Computed values

With DD-RSH-CAM, we obtain for a chromium interstitial (Cr_i) in monoclinic Ga2O3 (remark: a lower state may be missing; less sure for a partly filled d or f shell; a charge may not be stable; the host's gap may be too wide; this method missed its lab check) a (+/2+) double donor level above the valence band of 5.17 eV, a (+/2+) double donor level below the conduction band of 0.58 eV, a (0/+) donor level above the valence band of 5.27 eV and a (0/+) donor level below the conduction band of 0.48 eV.